DFT results

| Formula | Symmetry | Theory | Remark | Formation energy [eV per atom] | experiment |
|---|---|---|---|---|---|
| Ag1 Au1 Na2 Te2 | P-6m2, #187 | MACE-MPA-0 (machine-learned potential) | - | -0.55 | - |
| Na2Li3RuO4 | C2 | PBEsol | - | -1.46 | - |
| Au1 Si1 Y1 | P63mc, #186 | r2SCAN | - | -0.93 | - |
| Al1 Li1 O2 | I41/amd, #141 | PBEsol+D3(BJ) | doubtful: it includes the strain energy of another functional's geometry | -2.91 | Al1 Li1 O2 (phase not stated): formation enthalpy = -284.5 kcal/mol, or -3.084 eV/atom |